DFT results

Ge on Ga's site with added H near the interface of Al2O3 on cation-terminated In0.5Ga0.5As(001), 3.6 Å inside In0.5Ga0.5As from interface 1, the cation-terminated top In0.5Ga0.5As (001) surface capped by Al2O3 by HISS (remark: one site in one model; shallow levels aren't counted; the passivant doesn't stay bonded at the defect; includes a wider rearrangement of the stack) => thermodynamically stable charge state for EF at the In0.5Ga0.5As valence band maximum 2 e, stable charge state at the CBM of In0.5Ga0.5As 0.00 e
near-interface P vacancy in a pseudomorphic In0.5Ga0.5As/InP(001) heterostructure, 2.3 Å into the InP from interface 1, site bonded to 4 In by HISS (remark: one site in one model; shallow levels aren't counted) => thermodynamically stable charge state for EF at the In0.5Ga0.5As valence band maximum 1 e, stable charge state at the CBM of In0.5Ga0.5As -1 e